Computed values

Compound  Space group  System  Theory  Average volume per atom [Å³/atom]
tetragonal Zn$_3$Sn$_2$Te$_5$  I-4m2, tetragonal  -  r²SCAN+D3(BJ)  34
orthorhombic In$_6$PAs$_5$  C222, orthorhombic  -  PET-MAD-S 1.6 (machine-learned potential)  28
CsLaTl2I6  R3  -  MS1  54
rhombohedral ordered MgSe$_{0.25}$Te$_{0.75}$  R3m, rhombohedral  under biaxial strain of -0.8% in the (0001) plane  MACE-MPA-0 (machine-learned potential)  32